With r2SCAN, we obtain for SrY2Ni9 in R-3m a bulk modulus K of 129 GPa. With r2SCAN, we obtain for Ag5Ga in C2/m a bulk modulus K of 101 GPa. Calculations on ordered Ba1.5Ca0.5Zn in P4/mmm, #123 with r2SCAN yield a bulk modulus K of 17 GPa. With r2SCAN, we obtain for Ni2PtP in Cmcm, #63 a bulk modulus K of 231 GPa. With r2SCAN, we obtain for Ba3Mg in P4/mmm, #123 a bulk modulus K of 11 GPa. With r2SCAN, we obtain for SrLa3Cu4O10 in Pm a bulk modulus K of 134 GPa. With r2SCAN, we obtain for CuPtSbS2 in Cmc21 a bulk modulus K of 105 GPa. Calculations on Sc2FeIr5B2 in P4/mbm, #127 with r2SCAN yield a bulk modulus K of 251 GPa.